Simulation summary

We ran DFT (LDA) on O1-nickel(IV) oxide (space group No. 164) (+1.5% uniaxial deformation along [0001]) and found that its calculated band gap is 0.89 eV. When tetragonal RuLi4O4 (space group No. 87) is calculated with BEEF-vdW, the cell volume per atom is 10.5 Å³/atom. When Ta3Pt3Cu4 (space group P3m1) is calculated with DFT (LDA), the electronic density of states near the Fermi level (within about 0.2 eV) is 0.568 states/eV per atom. We ran DFT (r2SCAN) on trigonal Ta2MgBa3S9 (space group No. 164) and found that its hole eff. mass (directional harmonic avg.) is 0.588 mₑ.